With v2-sregTM, we obtain for MgZr2Al in P4/mmm a density of states within about 0.4 eV of the Fermi level of 0.768 states/eV per atom.